Crystal	Space group	Theory	Constant-volume specific heat (Cv, 298 K) [kJ/(kg K)]
Sr3Ga2Sb4	C2/c	r²SCAN+rVV10	0.245
K2Na4Be2O5	P4_2/mnm	r²SCAN	0.945
SrCa2N2	P-3m1	r²SCAN	0.559
Mg2InPN4	Pmn2_1	r²SCAN	0.526
BaYAuTe3	P2_1/m	r²SCAN+rVV10	0.182
EuCl3·6H2O	P2/c	r²SCAN+rVV10	0.862
PtSi3P2	P1	r²SCAN	0.357
HfZrS4	C2/m	r²SCAN+rVV10	0.339